Calculated properties

At the the study of adsorption in HSE06+D4 (starting from r²SCAN's structures) level, the (100) surface of Ba2Bi2O5 (P21/c) shows an adsorption energy of NH3 by HSE06+D4 of -0.60 eV.
According to the study of adsorption in HSE06+D4 (starting from r²SCAN+rVV10's structures), the (010) surface of InGaTe3 (Cc) has an adsorption energy of NH3 by HSE06+D4 of -1.28 eV.
According to the study of adsorption in HSE06+D4 (starting from r²SCAN's structures), cubic AlLaO3 (110) has an adsorption energy of NH3 by HSE06+D4 of -1.27 eV.
According to the study of adsorption in HSE06+D4 (starting from r²SCAN's structures), CuPt-ordered AlGaAs2 (11-20) (R3m, rhombohedral) (slab: large) has an adsorption energy of NH3 by HSE06+D4 of -1.76 eV.
According to the study of adsorption in HSE06+D4 (starting from r²SCAN's structures), IrMnO4 (100) (I4_1md, tetragonal) has an adsorption energy of NH3 by HSE06+D4 of -2.39 eV.